Simulation summary

## NbSn2S5Se (space group P1), In substituting for Sn (next to 6 S), 1 in 8
optB88-vdW results
N(E) within ~0.4 eV of E_F: 0.226 states/eV per atom

## tetragonal MgSc4Ag5 (space group P4/mmm, no. 123), Hf substituting for Sc (HfSc) (site 2 of 2), 1 in 16
PBEsol results
N(E) within ~0.4 eV of E_F: 0.882 states/eV per atom

## beta-MoGe2, Pt substituting for Ge (PtGe), 1 in 18
r2SCAN results
N(E) within ~0.4 eV of E_F: 0.372 states/eV per atom

## trigonal W3VS7Te (space group P3m1, no. 156), Sb substituting for W (Sb_W) (site 1 of 3), 1 in 12
HSE06+D3(BJ) results
N(E) within ~0.4 eV of E_F: 0.107 states/eV per atom
spin polarization P close to the Fermi level: -8.00 %
net spin magnetization integrated over the cell: 4.89 Bohr magnetons
largest local magnetic moment (spin contribution): 1.239 Bohr magnetons

## orthorhombic Ti3GaC (space group Cmmm, no. 65), neutral native Ga interstitial (Ga_i), 30-atom cell
LDA results
remark: doubtful: the average over energy may be far from the value at the Fermi level itself, and can even change the other way
N(E) within ~0.4 eV of E_F: 0.670 states/eV per atom

## tetragonal Sc2PdCu (space group P4/mmm, no. 123), neutral Sc antisite on the Cu site (ScCu), 32-atom cell
WC results
N(E) within ~0.4 eV of E_F: 0.877 states/eV per atom

## tetragonal ZrCoCu2 (space group I4/mmm, no. 139)
HSE06 results
N(E) within ~0.4 eV of E_F: 0.261 states/eV per atom

## tetragonal Ta3Ru (space group P4/mmm, no. 123), Au substituting for Ru (AuRu), 1 in 8
v2-sregTM results
N(E) within ~0.4 eV of E_F: 0.599 states/eV per atom